{"formula": "CrNbZn4", "sg": "F-43m", "xc": "r2SCAN", "net magnetization [μ_B/atom]": 0.17}